Simulation summary

Q: What does HSE06 give for a substitutional chlorine impurity (Cl_O) in amorphous InGaZnO4 prepared by melt quenching at 270 K/ps (remark: a learned potential made the glass; not checked against measurements; the sites that gave a value needn't be typical)?
A: The σ(ΔE_rxn) over sites for filling V_O from ½Cl2 (q = 0 → +1, E_F = E_C) is 0.53 eV and the σ(ΔE_rxn) over sites for filling V_O from ½Cl2 (q = +2 → +1, E_F = E_C) is 1.00 eV.

Q: What does a mean-field microkinetic model on rev-vdW-DF2 (worse than guessing on published processes) give for thermally driven ALD of RuAl on (100)-oriented, Al-terminated RuAl with the pulse sequence RuCl4 → AlH3(N(CH3)3) (doses: 10 Pa for 2 s then 100 Pa for 10 s, with 5 s purges) (remark: this model missed its lab check; growth from the precursor alone may be false; some by-products' volatility is assumed; by-products leave only because the model's crowding weakens their binding; unlimited, CVD-like growth from an endless supply of gas, off the film's composition; the amount may depend on the film's assumed reach; the co-reactant alone keeps depositing its own metal; the outcome rests on a by-product's vapour pressure, which is very unsure)?
A: The net Al gain per ALD cycle at a substrate temperature of 400 °C is 110000 atoms/nm² and the net Ru gain per ALD cycle at a substrate temperature of 400 °C is 17 atoms/nm².

Q: What does ωB97X-D3(BJ) give for the transition state of the gas-phase ligand exchange Ru(EtCp)2 + AlCl3 → Ru(EtCp)Cl + Al(EtCp)Cl2 (step 1 of 2 on the singlet surface)?
A: The d(Ru–C) for the bond broken by the reaction is 2.15 Å, the MBO of the Ru–C bond that breaks in the reaction is 1.86, the d(Al–Cl) for the bond broken by the reaction is 2.16 Å, the MBO of the Al–Cl bond that breaks in the reaction is 0.88, the Ru–Cl separation for the bond created by the reaction is 2.89 Å and the Mayer bond order (MBO) of the Ru–Cl bond created during the reaction is 0.22.

Task: estimate the harmonic transition-state theory on optB88-vdW//rev-vdW-DF2 result for the dissociation of adsorbed CH3N(CH3)CH2CN(CH3)CH3 into adsorbed CH3N(CH2)CH2CN(CH3)CH3 and H on Co(0001) (remark: the same calculation in rev-vdW-DF2 missed its lab check on barriers).
Answer: log10 of the forward rate coefficient in s⁻¹ at 200 °C 5.2, log10 of the forward rate coefficient in s⁻¹ at 300 °C 6.5, log10 of the forward rate coefficient in s⁻¹ at 400 °C 7.4 and log10 of the reverse rate constant in s⁻¹ at 300 °C, per site at unit coverages 5.8

Q: What does r²SCAN ΔSCF on r²SCAN+rVV10 geometries give for a surface Si atom (bonded to 3 O, and to F of the adsorbate; 1.5 Å below the adsorbate-free surface's top heavy atom) beside reacted F2 (split into 2 × F (on Si)) on dried amorphous SiO2, with strained, exposed Si and 1.4 free OH per nm² (coverage 0.69 per nm²) (remark: its lab check passed, but had no case like this; one small patch, and a learned potential made the glass; the surface is metastable, as it has a lower form; other products may be lower)?
A: The BE(Si 2p3/2) relative to E_vac of the surface prior to adsorption (single-line experimental calibration) is 109.55 eV, the Si 2p3/2 core-level shift with respect to the substrate line is 0.74 eV, the initial-state contribution to the Si 2p3/2 core-level shift relative to the substrate peak is 0.45 eV and the ΔBE_final(Si 2p3/2) vs. substrate peak is 0.29 eV.

Task: estimate the RPBE//r²SCAN+rVV10 result for the reaction Hf(OtBu)4 → Hf(OtBu)3* + OtBu* (Hf(OtBu)4 = tetrakis(tert-butoxo)hafnium) on clean Mo(110) (1.54 nm² supercell) (remark: r2SCAN+rVV10 missed its lab check on barriers).
Answer: E_a from the adsorbed state 0.15 eV and ΔE‡ relative to the separated reactants 1.89 eV

Q: What does LC-ωPBE-D3(BJ)/SMD//B3LYP-D4 give for the reaction H3PO4 + SiH(OH)(SiH3)2 → H2O + P(O)(OH)2(OSiH(SiH3)2) in water (1 molar in pure water, molecules treated as undissociated, explicit solvent omitted) (remark: checked against only a few measurements)?
A: The free energy of reaction ΔG_r (T = 25 °C) is -1.8 kJ mol⁻¹.

Q: What does LAK on r²SCAN geometries give for an O atom (bonded to 1 Ga and 3 Zn; 3.37 Å from the defect) at an O vacancy (charge 0; the missing O was bonded to 3 In; nearest metals In at 1.5 Å, In at 2.1 Å, In at 2.5 Å, Zn at 2.8 Å and Zn at 3.3 Å) in amorphous 4:2:3 indium-gallium-zinc oxide (remark: such values missed their lab check; a learned potential made the glass)?
A: The ¹⁷O quadrupole coupling C_Q (eQV_zz/h) is -3.71 MHz.

Q: What does one-shot HSE06 on r²SCAN+rVV10 orbitals and geometries give for an isolated slab with 6 metal-atom layers built from bulk P42/nmc Hf0.5Zr0.5O2 in the (110) orientation (indices in the a, b, c = 3.6, 3.6, 5.2 Å setting, Hf/Zr alternating plane by plane, adsorbate-free) (remark: not checked against measurements)?
A: The parent bulk phase energy with the monoclinic (P21/c) bulk set to zero is 125.9 meV per cation.

Q: What does PBEsol give for ZrO2 with the monoclinic P21/c structure and 25% cationic substitution by Ge (zero external stress, random alloy modelled by one Zr24Ge8O64 SQS) (remark: not checked against measurements; the monoclinic phase is strongly distorted)?
A: The mean high-frequency relative permittivity is 5.20.

Q: What does RPBE//r²SCAN+rVV10 give for the reaction ZnCl2(THF)* + THF(g) → ZnCl2(THF)2* at a top Zn atom (originally bonded to 3 O) on clean wurtzite ZnO(10-10) surface (1.34 nm² surface cell) (remark: not checked against measurements; a state may be metastable)?
A: The reaction energy of the ligand's uptake is 0.22 eV.

Q: What does r²SCAN ΔSCF on r²SCAN+rVV10 geometries give for a Br atom (bonded to 3 Cu of the surface; one of 2 alike) of reacted SnBr4 (split into Br2Sn (on Cu) and 2 × Br (on Cu)) on clean Cu(111) (surface coverage 1.14 nm⁻²) (remark: not checked against measurements; other products may be lower)?
A: The Br 3d5/2 binding energy shift relative to Br bonded to Sn in gas-phase SnBr4 (work function of the adsorbate-free surface added) is -2.69 eV, the initial-state contribution to the bromine 3d5/2 chemical shift from bromine bonded to tin in SnBr4 vapour, corrected by adding the adsorbate-free substrate's work function is -0.11 eV and the final-state term of ΔBE(Br 3d5/2) vs. Br bonded to Sn in gas-phase SnBr4, after adding the work function Φ of the adsorbate-free surface is -2.58 eV.